Simulation summary

Calculations on an individual Cu ad-atom on Cu(111) whose topmost layer has one in four atoms replaced by In with transition-state theory on PBEsol with r2SCAN+rVV10's prefactor (remark: not checked against measurements; the added element's arrangement is assumed) yield an adatom hop rate per path along the easy diffusion direction at 25 °C of 13000 s⁻¹, an adatom hop rate per path along the easy diffusion direction at 100 °C of 630000 s⁻¹, an adatom hop rate per path along the easy diffusion direction at 250 °C of 5.2e+07 s⁻¹ and an adatom hop rate per path along the easy diffusion direction at 400 °C of 5.9e+08 s⁻¹. Calculations on a lone Ir ad-atom on Mo(211) with transition-state theory on r2SCAN+rVV10 (remark: this method missed its lab check on barriers; the program warned about an electronic state; the slab's magnetism may be an artefact) yield an adatom hop rate per path along the easy diffusion direction at 25 °C of 38 s⁻¹, an adatom hop rate per path along the easy diffusion direction at 100 °C of 5200 s⁻¹, an adatom hop rate per path along the easy diffusion direction at 250 °C of 1.5e+06 s⁻¹ and an adatom hop rate per path along the easy diffusion direction at 400 °C of 3.3e+07 s⁻¹. Calculations on a single Mo adatom on two layers of pseudomorphic Au on Ru(0001) with transition-state theory on r2SCAN+rVV10 (remark: not checked against measurements; the added element's arrangement is assumed; the prefactor is assumed, and may be tenfold off) yield an adatom hop rate per path along the easy diffusion direction at 25 °C of 9.8e+07 s⁻¹, an adatom hop rate per path along the easy diffusion direction at 100 °C of 1.1e+09 s⁻¹, an adatom hop rate per path along the easy diffusion direction at 250 °C of 2e+10 s⁻¹ and an adatom hop rate per path along the easy diffusion direction at 400 °C of 1e+11 s⁻¹. Calculations on an isolated Mo adatom on W(110) with 25% Ge in the top layer with transition-state theory on r2SCAN+rVV10 (remark: not checked against measurements; the adatom is metastable, as it's lower once it enters or rearranges the surface; the added element's arrangement is assumed) yield an adatom hop rate per path along the easy diffusion direction at 25 °C of 0.0039 s⁻¹, an adatom hop rate per path along the easy diffusion direction at 100 °C of 3.5 s⁻¹, an adatom hop rate per path along the easy diffusion direction at 250 °C of 8100 s⁻¹ and an adatom hop rate per path along the easy diffusion direction at 400 °C of 590000 s⁻¹. With transition-state theory on RPBE, we obtain for a single Pd adatom on Co(0001) (remark: the same calculation in r2SCAN+rVV10 missed its lab check on barriers; only a scale, as the barrier is under 3 kT) an adatom hop rate per path along the easy diffusion direction at 250 °C of 1.7e+11 s⁻¹ and an adatom hop rate per path along the easy diffusion direction at 400 °C of 2.9e+11 s⁻¹.